| formula | system | theory | remark | result |
|---|---|---|---|---|
| free-standing ZrO2 slab (parent phase: non-polar orthorhombic Pbcn, orientation: (100), cation layers: 6) | H2O adsorbed on both surfaces at 2 per 29 Å² each, indexed to lattice parameters 5.0, 5.6 and 5.2 Å | r²SCAN+rVV10 | not checked against measurements; the Pbcn crystal isn't quite a minimum; sensitive to the arrangement of H; the k-mesh can miss a band edge | ionisation energy (mean of both faces) 6.13 eV; electron affinity E_vac − E_C (avg. of both sides) 1.29 eV; calculated bandgap energy (counting any surface states) 4.85 eV |
| freestanding Hf0.5Zr0.5O2 membrane with (101) faces and 5 cation layers, derived from the tetragonal P42/nmc polymorph | indices in the a, b, c = 3.6, 3.6, 5.2 Å setting, Hf/Zr alternating plane by plane, after adsorption of 6 H2O per side per 45 Å² cell | one-shot HSE06 on r²SCAN+rVV10 orbitals and geometries | this method missed its lab check; some molecules are loosely bound and turn easily; sensitive to the arrangement of H; the k-mesh can miss a band edge | E_vac − E_VBM(bulk) on the side with the higher vacuum level 6.47 eV; ionisation energy from the bulk band edge (face with the lower vacuum level) 6.40 eV |
| freestanding HfO2 membrane with (110) faces and 8 cation layers, derived from the tetragonal P42/nmc polymorph | indices referred to a 3.6 × 3.6 × 5.2 Å cell, in-plane lattice parameters optimized, as-cut areas used, clean surfaces | one-shot HSE06 on r²SCAN+rVV10 orbitals and geometries | this method missed its lab check; the k-mesh can miss a band edge | depth of the bulk valence band maximum below the average of the two surface vacuum levels 9.08 eV |
| unsupported (001) slab of rutile TiO2 (space group P42/mnm) containing 10 cation layers | 2×2 slab model with a 84 Å² cross section, 2 H2O added to each of its two faces | one-shot HSE06 on r²SCAN+rVV10 orbitals and geometries | this method missed its lab check; sensitive to the arrangement of H; the k-mesh can miss a band edge | depth of the bulk valence band maximum below the average of the two surface vacuum levels 7.74 eV |